r2SCAN predicts that interstitial H in amorphous In2O3 (in cells of 150 atoms) (in charge state -1, with hydrogen bound to three indium atoms (1.98, 2.09, 2.30 Å) and 2.59 Å from the nearest oxygen) (remark: a learned potential made the glass; this method's wavenumbers just missed their lab check) has a highest harmonic wavenumber of H of 1121 cm-1 and a Bader charge of H of -0.47 e.
r2SCAN gives V_OH defect (one H inside an O vacancy) in a-In-Sn-Zn-O with In:Sn:Zn = 1:1:1 (q = +1, H–Sn = 1.91 and 1.99 Å, nearest O at 2.60 Å from H) (remark: a learned potential made the glass; this method's wavenumbers just missed their lab check) a highest harmonic wavenumber of H of 1407 cm-1 and a Bader charge of H of -0.47 e.